Simulation summary

formula & symmetry & theory & formation energy [eV atom⁻¹] \\
\hline
CoCr$_3$Cl$_{12}$ & R-3 & r²SCAN+U+rVV10 & -1.25 \\